* ScTiSbO6 [P-31c]: r2SCAN average frequency weighted by the Sc partial VDOS 239 1/cm, average frequency weighted by the Ti partial VDOS 302 1/cm, average frequency weighted by the Sb partial VDOS 232 1/cm, average frequency weighted by the O partial VDOS 457 1/cm
* C49 zirconium disilicide: r2SCAN average frequency weighted by the Zr partial VDOS 194 1/cm, average frequency weighted by the Si partial VDOS 289 1/cm
* Th2N2Te [I4/mmm]: r2SCAN average frequency weighted by the Th partial VDOS 121 1/cm, average frequency weighted by the N partial VDOS 465 1/cm, average frequency weighted by the Te partial VDOS 81 1/cm
* silver monoxide (AgO) [P2_1/c]: r2SCAN average frequency weighted by the Ag partial VDOS 142 1/cm, average frequency weighted by the O partial VDOS 402 1/cm
* AgHg3SbO6 [R-3c]: r2SCAN average frequency weighted by the Ag partial VDOS 64 1/cm, average frequency weighted by the Hg partial VDOS 91 1/cm, average frequency weighted by the Sb partial VDOS 227 1/cm, average frequency weighted by the O partial VDOS 419 1/cm
* NASICON-type BaZr4(PO4)6: r2SCAN average frequency weighted by the Ba partial VDOS 77 1/cm, average frequency weighted by the Zr partial VDOS 233 1/cm, average frequency weighted by the P partial VDOS 654 1/cm, average frequency weighted by the O partial VDOS 499 1/cm
* Hf5Al2C3 [R-3m]: r2SCAN average frequency weighted by the Hf partial VDOS 151 1/cm, average frequency weighted by the Al partial VDOS 206 1/cm, average frequency weighted by the C partial VDOS 584 1/cm
* Ti4GaC3 [P6_3/mmc]: r2SCAN average frequency weighted by the Ti partial VDOS 301 1/cm, average frequency weighted by the Ga partial VDOS 130 1/cm, average frequency weighted by the C partial VDOS 599 1/cm
* Ba2ScIrO6 [Fm-3m]: r2SCAN centroid of the phonon DOS 299 1/cm, Debye temperature from the mean phonon frequency 574 K, width of the widest forbidden frequency range between phonon bands 139 1/cm, vibrational energy at 0 K 55.7 meV per atom, constant-volume specific heat capacity at 298 K 0.337 J/(g K)
* Y2ScAlO6 [P2_1/c]: r2SCAN average frequency weighted by the Y partial VDOS 183 1/cm, average frequency weighted by the Sc partial VDOS 320 1/cm, average frequency weighted by the Al partial VDOS 408 1/cm, average frequency weighted by the O partial VDOS 437 1/cm
* indium(III) nitrate (In(NO3)3) [Cc]: r2SCAN average frequency weighted by the In partial VDOS 148 1/cm, average frequency weighted by the N partial VDOS 936 1/cm, average frequency weighted by the O partial VDOS 487 1/cm
* LiLa2SbO6 [P21/c]: r2SCAN average frequency weighted by the Li partial VDOS 309 1/cm, average frequency weighted by the La partial VDOS 129 1/cm, average frequency weighted by the Sb partial VDOS 246 1/cm, average frequency weighted by the O partial VDOS 401 1/cm
* olivine-type NaTbGeO4: r2SCAN average frequency weighted by the Na partial VDOS 199 1/cm, average frequency weighted by the Tb partial VDOS 139 1/cm, average frequency weighted by the Ge partial VDOS 299 1/cm, average frequency weighted by the O partial VDOS 440 1/cm
* MgAlF6 [Fm-3m]: r2SCAN centroid of the phonon DOS 298 1/cm, Debye temperature from the mean phonon frequency 571 K, width of the widest forbidden frequency range between phonon bands 90 1/cm, vibrational energy at 0 K 55.4 meV per atom, constant-volume specific heat capacity at 298 K 0.991 J/(g K)
* Cu3(CO3)2(OH)2 [P21/c]: r2SCAN average frequency weighted by the Cu partial VDOS 209 1/cm, average frequency weighted by the H partial VDOS 1708 1/cm, average frequency weighted by the C partial VDOS 998 1/cm, average frequency weighted by the O partial VDOS 515 1/cm
* LaAuSb [P63/mmc]: r2SCAN+rVV10 centroid of the phonon DOS 99 1/cm, Debye temperature from the mean phonon frequency 190 K, width of the widest forbidden frequency range between phonon bands 0 1/cm, vibrational energy at 0 K 18.4 meV per atom, constant-volume specific heat capacity at 298 K 0.160 J/(g K)
* α-manganese sulphate: r2SCAN+U average frequency weighted by the Mn partial VDOS 175 1/cm, average frequency weighted by the S partial VDOS 689 1/cm, average frequency weighted by the O partial VDOS 511 1/cm
* calcium tellurite (CaTeO3) [P2_1]: r2SCAN average frequency weighted by the Ca partial VDOS 211 1/cm, average frequency weighted by the Te partial VDOS 180 1/cm, average frequency weighted by the O partial VDOS 403 1/cm
* indium(III) nitride (InN) [F-43m]: r2SCAN average frequency weighted by the In partial VDOS 157 1/cm, average frequency weighted by the N partial VDOS 509 1/cm
* Ba3CoRu2O9 [Cmcm]: r2SCAN+U average frequency weighted by the Ba partial VDOS 99 1/cm, average frequency weighted by the Co partial VDOS 198 1/cm, average frequency weighted by the Ru partial VDOS 259 1/cm, average frequency weighted by the O partial VDOS 388 1/cm
* SrCaSn2Te4 [P2/m]: r2SCAN+rVV10 average frequency weighted by the Sr partial VDOS 111 1/cm, average frequency weighted by the Ca partial VDOS 147 1/cm, average frequency weighted by the Sn partial VDOS 71 1/cm, average frequency weighted by the Te partial VDOS 85 1/cm
* high-temperature monoclinic bismuth(III) phosphate: r2SCAN average frequency weighted by the Bi partial VDOS 100 1/cm, average frequency weighted by the P partial VDOS 633 1/cm, average frequency weighted by the O partial VDOS 480 1/cm
* EuRu2As2 [I4/mmm]: r2SCAN average frequency weighted by the Eu partial VDOS 80 1/cm, average frequency weighted by the Ru partial VDOS 177 1/cm, average frequency weighted by the As partial VDOS 197 1/cm
* TiRu7O16 [Immm]: r2SCAN average frequency weighted by the Ti partial VDOS 224 1/cm, average frequency weighted by the Ru partial VDOS 244 1/cm, average frequency weighted by the O partial VDOS 467 1/cm
* trivanadium tetrasulfide (V3S4) [C2/m]: r2SCAN average frequency weighted by the V partial VDOS 216 1/cm, average frequency weighted by the S partial VDOS 282 1/cm
* α-Na2PtO3 [C2/c]: r2SCAN average frequency weighted by the Na partial VDOS 234 1/cm, average frequency weighted by the Pt partial VDOS 191 1/cm, average frequency weighted by the O partial VDOS 460 1/cm
* Cu2MgSiSe3S [Cm]: r2SCAN average frequency weighted by the Cu partial VDOS 116 1/cm, average frequency weighted by the Mg partial VDOS 236 1/cm, average frequency weighted by the Si partial VDOS 359 1/cm, average frequency weighted by the Se partial VDOS 158 1/cm, average frequency weighted by the S partial VDOS 272 1/cm
* Sr3ScCrO6 [R-3c]: r2SCAN+U average frequency weighted by the Sr partial VDOS 150 1/cm, average frequency weighted by the Sc partial VDOS 300 1/cm, average frequency weighted by the Cr partial VDOS 327 1/cm, average frequency weighted by the O partial VDOS 392 1/cm
* half-Heusler HoPdBi: r2SCAN centroid of the phonon DOS 106 1/cm, Debye temperature from the mean phonon frequency 203 K, width of the widest forbidden frequency range between phonon bands 0 1/cm, vibrational energy at 0 K 19.7 meV per atom, constant-volume specific heat capacity at 298 K 0.152 J/(g K)
* MgCu2 [Fd-3m]: r2SCAN average frequency weighted by the Mg partial VDOS 210 1/cm, average frequency weighted by the Cu partial VDOS 160 1/cm
* Ba2ZrVO6 [I4/mmm]: r2SCAN+U average frequency weighted by the Ba partial VDOS 112 1/cm, average frequency weighted by the Zr partial VDOS 223 1/cm, average frequency weighted by the V partial VDOS 295 1/cm, average frequency weighted by the O partial VDOS 377 1/cm
* ZnNi3O7 [R-3]: r2SCAN+U average frequency weighted by the Zn partial VDOS 188 1/cm, average frequency weighted by the Ni partial VDOS 375 1/cm, average frequency weighted by the O partial VDOS 516 1/cm